Calculated properties

In₄AlAs₂P₃ in Imm2, no. 44
functional: r2SCAN
lowest zone-centre optic mode frequency (negative when imaginary): 48.79 cm-1
directionally averaged lattice thermal conductivity κ_L at 300 K: 20.14 W m⁻¹ K⁻¹
average lattice thermal conductivity of the isotopically pure crystal at 300 K: 20.18 W m⁻¹ K⁻¹

rhombohedral Al₄C₃, [0001], [112̄0] shear strain component = +1.8%
functional: PBEsol0
lowest zone-centre optic mode frequency (negative when imaginary): 175.4 cm-1

Y₃PdAg₂ in P4/mmm, no. 123, pressurized to 0.5 GPa
functional: PBEsol
lowest zone-centre optic mode frequency (negative when imaginary): 60.47 cm-1

ZrNbVN₃ in P6₃22, no. 182
functional: PBEsol
lowest zone-centre optic mode frequency (negative when imaginary): 138.6 cm-1

ordered ZnS₀.₇₅Se₀.₂₅ in P4̄m2, no. 115, pressurized to 16 GPa
functional: r2SCAN
lowest zone-centre optic mode frequency (negative when imaginary): 50.37 cm-1
one-third of the trace of the high-frequency dielectric tensor: 5.744
orientationally averaged refractive index in the long-wavelength limit: 2.397
linear birefringence (e-ray index minus o-ray index): -0.003

B₂AsN in P4̄m2, no. 115, pressurized to 8 GPa
functional: LDA
lowest zone-centre optic mode frequency (negative when imaginary): 308.2 cm-1

VHfCN in I41md
functional: PBEsol
lowest zone-centre optic mode frequency (negative when imaginary): 155.8 cm-1

BaSr₃Cl₄F₄ in I4mm, no. 107
functional: r2SCAN
lowest zone-centre optic mode frequency (negative when imaginary): 69.40 cm-1
one-third of the trace of the high-frequency dielectric tensor: 2.587
orientationally averaged refractive index in the long-wavelength limit: 1.608
linear birefringence (e-ray index minus o-ray index): -0.032

ordered Hf₀.₅Ti₀.₅Ge₂ in Amm2, no. 38, +1.2% equibiaxial strain in (001)
functional: PET-OMat-S (machine-learned potential)
lowest zone-centre optic mode frequency (negative when imaginary): 84.69 cm-1

NbS in P6̄m2, no. 187, -2% equibiaxial strain in (101̄0)
functional: SevenNet-0 (machine-learned potential)
lowest zone-centre optic mode frequency (negative when imaginary): 228.2 cm-1

MoPt₃Al₂ in P4/mmm, no. 123, keeping the MoRh₃Al₂ lattice
functional: PET-OMat-S (machine-learned potential)
lowest zone-centre optic mode frequency (negative when imaginary): 74.03 cm-1

HfRuCuSi2 in I-4m2
functional: HSE06
lowest zone-centre optic mode frequency (negative when imaginary): 116.0 cm-1

K₂TeO₄ in I4/mmm, no. 139
functional: PET-OMat-S (machine-learned potential)
lowest zone-centre optic mode frequency (negative when imaginary): 124.0 cm-1

AlYSn2 in I4/mmm, on the lattice of MgYSn2
functional: PET-OMat-S (machine-learned potential)
lowest zone-centre optic mode frequency (negative when imaginary): 82.94 cm-1

InAlTe₃ in P2₁/m, no. 11
functional: SOGGA
lowest zone-centre optic mode frequency (negative when imaginary): 19.91 cm-1

Li₂CdSiSe₄ in I4̄, no. 82, uniaxial [100] strain of -2.4%, laterally clamped
functional: HSE06
lowest zone-centre optic mode frequency (negative when imaginary): 58.99 cm-1

CsBiSeTe in R3m, no. 160
functional: PBEsol
lowest zone-centre optic mode frequency (negative when imaginary): 44.44 cm-1
directionally averaged lattice thermal conductivity κ_L at 300 K: 1.326 W m⁻¹ K⁻¹
κ_L (⊥ c, 300 K): 1.391 W m⁻¹ K⁻¹
c-axis component of the lattice thermal conductivity tensor at 300 K: 1.194 W m⁻¹ K⁻¹
average lattice thermal conductivity of the isotopically pure crystal at 300 K: 1.327 W m⁻¹ K⁻¹

Sn₂Ge₃SiN₈ in R3m, no. 160
functional: r2SCAN
lowest zone-centre optic mode frequency (negative when imaginary): 121.4 cm-1
directionally averaged lattice thermal conductivity κ_L at 300 K: 13.76 W m⁻¹ K⁻¹
κ_L (⊥ c, 300 K): 13.59 W m⁻¹ K⁻¹
average lattice thermal conductivity of the isotopically pure crystal at 300 K: 14.13 W m⁻¹ K⁻¹

Cs₂MgH₄ in I4/mmm, no. 139
functional: LDA
lowest zone-centre optic mode frequency (negative when imaginary): 64.88 cm-1
one-third of the trace of the high-frequency dielectric tensor: 4.084
orientationally averaged refractive index in the long-wavelength limit: 2.021
linear birefringence (e-ray index minus o-ray index): -0.065

Rb₃NaAuICl₂ in Pm, no. 6, [100], [010] shear strain component = +2.25%
functional: r2SCAN
lowest zone-centre optic mode frequency (negative when imaginary): 28.28 cm-1

MgIn₂ZnF₆ in Fm3̄m, no. 225
functional: PBEsol
lowest zone-centre optic mode frequency (negative when imaginary): 46.31 cm-1
one-third of the trace of the high-frequency dielectric tensor: 3.896
orientationally averaged refractive index in the long-wavelength limit: 1.974
linear birefringence (e-ray index minus o-ray index): 0.000

In4SbPBi2 in I-4, +3% biaxial strain in the (001) plane, other dimensions held
functional: PBEsol
lowest zone-centre optic mode frequency (negative when imaginary): 34.00 cm-1

HfMo₂Si₂C₅ in P3m1, no. 156, keeping the TiMo₂Si₂C₅ lattice
functional: r2SCAN
lowest zone-centre optic mode frequency (negative when imaginary): 21.35 cm-1

Ca₂SiO₄ in Fddd, no. 70
functional: r2SCAN+D4
lowest zone-centre optic mode frequency (negative when imaginary): 112.9 cm-1
one-third of the trace of the high-frequency dielectric tensor: 2.943
orientationally averaged refractive index in the long-wavelength limit: 1.716
measured: Ca2SiO4 (larnite): refractive index 1.715 (at 589 nm, single tabulated value)